r2SCAN+U gives tavorite FLiNiO4S an rms vibrational amplitude of lithium along a single axis at T = 298 K of 0.141 Å, an rms vibrational amplitude of nickel along a single axis at T = 298 K of 0.086 Å, an rms vibrational amplitude of sulfur along a single axis at T = 298 K of 0.084 Å, an rms vibrational amplitude of oxygen along a single axis at T = 298 K of 0.109 Å and an rms vibrational amplitude of fluorine along a single axis at T = 298 K of 0.103 Å.
r2SCAN+rVV10 predicts that CdAs2 [P41212] has an rms vibrational amplitude of cadmium along a single axis at T = 298 K of 0.128 Å and an rms vibrational amplitude of arsenic along a single axis at T = 298 K of 0.109 Å.
r²SCAN gives tetragonal ordered Hf0.5Zr0.5SiO4 [I-4m2] an rms vibrational amplitude of hafnium along a single axis at T = 298 K of 0.051 Å, an rms vibrational amplitude of zirconium along a single axis at T = 298 K of 0.051 Å, an rms vibrational amplitude of silicon along a single axis at T = 298 K of 0.053 Å and an rms vibrational amplitude of oxygen along a single axis at T = 298 K of 0.072 Å.
r²SCAN gives cubic ordered AlSb0.125As0.875 [F-43m] an rms vibrational amplitude of aluminum along a single axis at T = 298 K of 0.092 Å, an rms vibrational amplitude of antimony along a single axis at T = 298 K of 0.089 Å and an rms vibrational amplitude of arsenic along a single axis at T = 298 K of 0.086 Å.